Computed values

crystal, space group, theory, result
BLiS4Si, I-4, HSE06 hybrid DFT, computed least direct gap 4.06 eV; computed band gap with spin-orbit coupling 4.05 eV
AuRhSn4, P4/mmm, r2SCAN meta-GGA, resistivity times mean free path along worst axis 16.6 ×10⁻¹⁶ Ω m²
CuIr4Sc5, P4/mmm, r2SCAN meta-GGA, "electrons per atom (filled shells, Sc 3d) 1.9; band centre from the Fermi level (filled shells, Sc 3d) -2.71 eV; electrons per atom (filled shells, Ir 5d) 8.1; band centre from the Fermi level (filled shells, Ir 5d) -2.98 eV; electrons per atom (filled shells, Cu 3d) 9.7; band centre from the Fermi level (filled shells, Cu 3d) -3.22 eV"
Ca4PI5, C2/m, r2SCAN+rVV10, volume 35 Å³ per atom
Ca5Sb3, P6_3/mcm, r2SCAN+rVV10, magnetisation 0.045 T; spin polarisation at Fermi level -22 %
ordered Rb0.5Na0.5LaBr4, P2/m, r2SCAN+rVV10, "electrons per atom (filled shells, Rb 4p) 6.0; band centre from the valence band top (filled shells, Rb 4p) -8.67 eV; electrons per atom (filled shells, La 5d) 1.6; electrons per atom (filled shells, La 4f) 0.2; band centre from the valence band top (filled shells, La 4f) -0.74 eV; electrons per atom (filled shells, Br 4p) 5.5"
C10H12N2NiO6S2, P-1, r2SCAN+rVV10, gap slope with pressure -65.0 meV/GPa; computed gap slope with log volume 1.46 eV; computed least direct gap slope with log volume 0.86 eV; log moment slope with log volume -0.05; hydrostatic bulk modulus 22.4 GPa
Hf3TiSb2As2, P3m1, r2SCAN meta-GGA, nearest neighbours (Ti–As) 2.57 Å; nearest neighbours (Hf–As) 2.66 Å; nearest neighbours (Ti–Sb) 2.84 Å; nearest neighbours (Hf–Sb) 2.92 Å